compound	symmetry	theory	electron mean free path λ at 300 K (r2SCAN) [nm]
CaPdIn	Pnma	phonons alone in r2SCAN, at 300 K	9.8
Li4Sn	R-3m	phonons alone in r2SCAN, at 300 K	7.1
CaPt6Tb	P4/mmm	phonons alone in r2SCAN, at 300 K	6.8
ScNi2Ga	Fm-3m	phonons alone in r2SCAN, at 300 K	4.9
Ir2Si2Th	P4/nmm	phonons alone in r2SCAN, at 300 K	3.6
half-Heusler NiSbZn	-	phonons alone in r2SCAN, at 300 K	13.4